At the transition-state theory on optB88-vdW//r²SCAN+rVV10 level, the reaction O-H* + Ru(PhEt)(Et-chd) → O-Ru(PhEt)(Et-chd·H)* (Ru(PhEt)(Et-chd) = (1-ethyl-1,4-cyclohexadiene)(ethylbenzene)ruthenium) at a full inhibitor layer of (dimethylamino)trimethylsilane (bound by SiMe3(NMe2) + H* → SiC3H9* + C2H7N; 2.8 per nm²), less one molecule per cell, on amorphous SiO2 with 4.1×10¹⁴ OH/cm² (1.45 nm² cell, gas at 10 Pa) (remark: not checked against measurements; an unconfirmed saddle; one patch of a glass that a learned potential made; the slab has a lower form; with estimated vibrations) shows an Arrhenius activation energy at 250 °C, relative to the adsorbed state of 1.06 eV, a log10 k_fwd (k_fwd in s⁻¹, adsorbed reactant) at 250 °C of 2.8, a log10 of the backward rate constant (s⁻¹) at 250 °C of 10.8 and a log10(forward TOF / s⁻¹) at 250 °C, without the back reaction of -2.2.